Simulation summary

Mn3CoB2 [Fmm2] was studied in SevenNet-0 (machine-learned potential) (remark: doubtful: the cell and its end members may not have kept one structure), where its excess enthalpy over a mechanical mixture of I4/mcm Mn2B and I4/mcm Co2B equals 20.59 meV per atom.